MnP-type PdGe (Pnma) by DFT-r2SCAN => density ρ 9.21 g/cm³, signed distance to the hull of all other phases (positive above) -27 meV atom⁻¹, cohesive energy (E_coh) 4.41 eV/atom, DOS at the Fermi level 0.26 per eV per atom
Tl3SbS4 (I-43m) by DFT-HSE06 => calculated minimum direct energy gap 2.01 eV
rhombohedral LaGeI (R3̄m) by r²SCAN+rVV10 => density ρ 5.76 g/cm³, signed distance to the hull of all other phases (positive above) 11 meV atom⁻¹, cohesive energy (E_coh) 4.53 eV/atom, DOS at the Fermi level 0.38 per eV per atom
rhombohedral Sr₃ScCrO₆ (R3̄c) by DFT-r2SCAN => cell volume per atom 13 A^3/atom
Sn in Al38Ga10N48 by our DFT code (r²SCAN, Freysoldt) => (+1/−1) charge transition level (CTL) depth 0.394 eV, correlation energy U of the defect center -0.0908 eV, optical ionization energy E_opt 1.60 eV
(211)-oriented B2 ThTe surface by DFT-r2SCAN => WF 2.9 eV
Si: silicon with 2 Si added, in charge state +2, structure 8544f8 by our DFT code (PBEsol) => ΔE vs. initial structure -0.85 eV
trigonal Mg(BF₄)₂ (P3̄m1) by DFT-r2SCAN => E_form -3.3 eV/atom
tetragonal TlCuI₂ (I4̄m2) by HSE06+D3 => E_form -0.5 eV/atom
γ-GeSe (P6₃mc) by r²SCAN+D4 => barrier height for layer gliding 1.19 meV/Å^2, energy barrier for interlayer sliding at the more resistant gap if two exist 24.05 meV/Å^2
Si–NH–Si dimer with H₃C on the left and CH₃ on the right at +1% applied strain by r²SCAN ΔSCF with a full core hole => left-atom Si 2p core level shift 0.88 eV, 2p core-level shift (CLS) of the right-hand silicon atom 0.89 eV
(001)-oriented tetragonal CsNaRu₃As₃ surface (P4mm) by r²SCAN+rVV10 => surface formation energy 0.2 J m⁻²
tetragonal Na₅LuMo₄O₁₆ (I4₁/a), interstitial Na by DFT-r2SCAN => binding energy of a single interstitial Na atom -0.26 eV, voltage for inserting one sodium atom -0.26 V, excess volume of the cell with one added Na atom over the pristine cell 7.9 Å3, total magnetic moment of the cell with one extra Na atom relative to the pristine cell 1 Bohr magnetons, onset potential for sodium insertion -0.26 V
tetragonal Zr₃Co₂RuSb₃ (I4̄m2) by DFT-r2SCAN => E_form -0.7 eV/atom
NbRuAs (P-62m) by DFT-r2SCAN => E_form -0.5 eV/atom
NdCoGe3 (I4mm) by DFT-r2SCAN (remark: 4f moments left out) => magnetization M 0.0 μB per atom
20% GaAs-alloyed GaSb:Zn (N_Zn = 10^15.3 cm⁻³, T_growth = 550 °C, anion share = 0.42) by VASP (PBEsol with hybrid band edges) (remark: in holes, at the solubility limit) => log10 of the maximum achievable doping in cm⁻³ 19.99
InP with 2×10¹⁴ cm⁻³ Cd at +0.6% strain by VASP (PBEsol) (remark: the next with an even envelope) => energy splitting to the next level 24.7 meV
Ca2ZrNbSb2 (P-4m2) by DFT-r2SCAN => E_form -0.8 eV/atom
LaPt2Ge2 (P21/c) by DFT-r2SCAN => E_form -1.0 eV/atom
Hf4CS (R3m), (0001) surface by DFT-r2SCAN => surface formation energy 1.6 J m⁻²
orthorhombic Ir₂Ga₂B (Immm) by DFT-r2SCAN => magnetization M 0.0 μB per atom
TmNi2P2 (Pnma) by DFT-r2SCAN => cell volume per atom 15 A^3/atom
Ga-doped 4H-SiC (10^17 cm⁻³) grown at 1425 °C with an anion share of 0.3 by our DFT code (r²SCAN) (remark: an upper limit) => common logarithm of the compensating charge per cubic centimetre 12